We ran PBEsol+D3 on PbHg2ZnTe4 (space group Pmm2) and found that its formation energy is -0.09 eV/atom.
When HgCPN (space group P21/m, monoclinic) is calculated with r2SCAN+SOC (remark: doubtful: it includes the strain energy of another functional's geometry), the formation energy is 0.26 eV/atom.
When BaMnN3 (space group Cmcm) is calculated with SevenNet-l3i5 (machine-learned potential), the formation energy is -0.56 eV/atom.
When intermetallic La6Cu3Ni (space group Amm2, orthorhombic) is calculated with MACE-MPA-0 (machine-learned potential), the formation energy is -0.13 eV/atom.
When FeB-type hafnium monosilicide is calculated with DFT (LDA) (remark: doubtful: it includes the strain energy of another functional's geometry), the formation energy is -0.89 eV/atom. In experiments on it, the formation enthalpy is -142.26 kJ/mol, or -0.73719 eV/atom.
We ran DFT (PBEsol) on the indium gallium arsenide In3GaAs4 (space group P-4m2, tetragonal) and found that its formation energy is -0.20 eV/atom.
When BaLi2SiTe3Se (space group Cm, monoclinic) is calculated with SevenNet-l3i5 (machine-learned potential), the formation energy is -0.97 eV/atom.
We ran hybrid DFT (HSE06) on intermetallic Ti6SnPb (space group Amm2, orthorhombic) and found that its formation energy is -0.20 eV/atom.